| crystal | symmetry | system | method | remark | result |
|---|---|---|---|---|---|
| the reaction SiH4* → SiH3* + H* on Si-terminated PtSi(011) (axes b < a < c) precovered with 15.8 Si per nm² | - | 1.58 nm² cell | r2SCAN+rVV10//rev-vdW-DF2 | the same calculation in rev-vdW-DF2 missed its lab check on clean surfaces' barriers; the surface itself rearranges; the layer rearranges into a lower form than its reference; an adsorbed state may be short-lived; the search may have missed a lower arrangement of the layer | activation energy of the reverse reaction from the separately adsorbed products 1.75 eV |
| diamond cubic Si | Fd-3m | In on Si's site next to interstitial Cr, charge +1, spin 2, about Cs symmetry, nucleus: Si with 4 Si at 2.33 to 2.36 Å, 4.89 Å from the atom with the most spin | HSE06 | - | Voronoi spin population of the atom 0.018 electrons; l = 0 projected spin population in the atom's PAW sphere 0.003 electrons; site-projected net spin of p character (PAW sphere) 0.005 electrons; d-orbital spin population in the atom's PAW sphere 0.001 electrons |
| non-crystalline Ga-Zn oxide of metal composition Ga:Zn = 1:1 | - | Ga atom (bonded to 4 O; 3.11 Å from the defect) at an O vacancy (charge 0; the missing O was bonded to 2 Ga and 1 Zn; nearest metals Ga at 1.2 Å, Ga at 1.7 Å, Zn at 2.7 Å, Ga at 3.1 Å and Zn at 3.3 Å) | r2SCAN | not checked against measurements; a learned potential made the glass; with the core hole its sign may differ | initial-state Ga 1s core-level shift (CLS) from the mean Ga binding energy in the defect-free film 0.44 eV; initial-state contribution to the Ga 1s binding energy shift, referenced to the same atom with no defect present 0.01 eV |
| Ru (ruthenium) | P6_3/mmc | adsorbed atomic S on the (0001) surface, hcp-hollow adsorption of S at the close-packed B ledge (triangular riser), binding to 1 Ru in the edge row and 2 in the terrace, line density 1/(8.1 Å), unreconstructed (01-19) vicinal face, terraces of mean width 10.5 Å bounded alternately by A and B ledges | PBEsol | - | vertical distance above the unrelaxed step edge 1.62 angstrom; lateral offset from the unrelaxed step edge toward the lower terrace -1.52 angstrom; shortest sulfur-ruthenium distance 2.30 angstrom |
| InGaZnO4 (IGZO) | P2/m | (Sn_In + N_O) complex, cation-ordered, In site with 6 O neighbours (mean 2.19 Å) and O site with 3 In + 1 Zn neighbours (mean 2.12 Å), moment 2 μB in charge state +2 and 1 μB in charge state +1, metastable configuration at charge +1 | r2SCAN | one charge is never the lowest (negative U); the pair isn't bound at some charges; one charge would lose its carrier to a band; such energies were too low in their lab check | vertical transition energy for radiative electron capture, initial charge state +2 1.50 eV; optical ionization energy (vertical) for hole detrapping from charge +2 0.29 eV |
| reaction SiCl4* → SiCl3* + Cl* on Si-terminated C54-TiSi2(111) precovered with 3.3 (Cp) per nm² | - | periodic surface cell of 1.82 square nanometres | harmonic transition-state theory on RPBE//rev-vdW-DF2 | may be too fast, as any rise to the separated fragments isn't counted | log10(s_r) at 300 °C, with s_r the reactive sticking coefficient without blocking by the layer -22.4 |
| an adatom of Ga on free-standing monolayer 2H-WSe2 | - | - | r2SCAN+rVV10 | - | lowest-energy charge state for a mid-gap Fermi level 1 e |
| reaction Ni(dmap)2(g) + 2 SiH(CH3)3(g) → Ni(s) + 2 Si(CH3)3(OCH(CH2N(CH3)2)(CH3))(g) + H2(g) | - | dmap: 1-dimethylamino-2-propoxide | rev-vdW-DF2 | this method missed its lab check, putting depositions too far uphill | ZPE-uncorrected reaction energy (electronic energies only) -2.34 eV; ΔG_rxn (200 °C, each gas at 1 bar) -2.48 eV; ΔG_rxn (300 °C, each gas at 1 bar) -2.51 eV; ΔG_rxn (400 °C, each gas at 1 bar) -2.54 eV |
| CH2C(O)CHCO(ads) on Rh(100) | - | - | rev-vdW-DF2 | - | net Bader charge of the adsorbate -0.95 e; Δφ on adsorption at 1.16 nm² per adsorbate -0.42 eV; highest adsorbate normal-mode frequency (harmonic approximation) 3101 cm-1 |
| amorphous In-Ga-Zn oxide (In:Ga:Zn = 2:3:1) | - | O atom (bonded to 3 Ga at 1.83 to 1.96 Å), defect-free, quenched sample 3 | LAK on r2SCAN geometries | such values missed their lab check; a learned potential made the glass | ¹⁷O quadrupolar coupling constant C_Q 3.89 MHz |
| HfZrO4 (HZO) | Pc | (Y_Hf + F_O) complex, polar orthorhombic phase, Hf and Zr in alternate (001) planes, charge +1, spin 1/2, on the O site with 2 Hf and 1 Zr at a mean 2.11 Å, about C1 symmetry, nucleus: Zr with 7 O at 2.09 to 2.26 Å, 2.12 Å from the atom with the most spin | HSE06 | a lower, rearranged state exists; the sign means little, as η is near 1 | quadrupolar coupling constant of ⁹¹Zr -15.0 MHz; EFG asymmetry (V_xx − V_yy)/V_zz 0.91 |
| hydroxylated rutile SnO2(110) at terminal and bridging OH coverages of 4.7 and 4.7 per nm² | - | reaction O-H* + SnEt4 → O-SnEt3* + C2H6 (first ligand exchange), 1.29 nm² simulation cell | rev-vdW-DF2//r2SCAN+rVV10 | r2SCAN+rVV10 missed its lab check on barriers; other bonds change too; sensitive to the slab's thickness | activation energy with respect to the adsorbed reactant 1.03 eV; relative energy of the transition state (zero = separated reactants) 0.46 eV; reverse barrier from the adsorbed products 1.80 eV; maximum uphill energy along the full pathway through desorption, from any state to any later one 1.03 eV |
| post-reaction complex for the gas-phase ligand metathesis MoF5 + TiCl4 → MoClF4 + TiCl3F | - | multiplicity: doublet | PBE0-D3(BJ)//ωB97X-D3(BJ) | not checked against measurements | ΔH_298 with respect to the isolated reactants -52.8 kJ mol⁻¹ |
| single Pb adatom on the Pd(111) surface | - | - | transition-state theory on PBEsol | the same calculation in r2SCAN+rVV10 missed its lab check on barriers; only a scale, as the barrier is under 3 kT | Γ_hop per path in the easiest direction at 250 °C 1e+11 s⁻¹; Γ_hop per path in the easiest direction at 400 °C 1.7e+11 s⁻¹ |
| Ag (silver) | Fm-3m | Be on Ag's site at the coherent twin boundary on (111) | PBEsol on rescaled r2SCAN geometries (VASP) | not checked against measurements | segregation energy at the site closest to the fault plane (negative = bound) -0.018 eV |
| Y single atom + V_S(top) + V_S(bottom), nearest pair, in free-standing 1T-PtS2 monolayer | - | - | HSE06+rVV10 on r2SCAN+rVV10 geometries | not checked against measurements; the empty opening is metastable; leaving the opening costs more; a lower state that displaces an atom of the sheet isn't counted | activation energy for penetration of the sheet from its lowest-energy site 1.45 eV |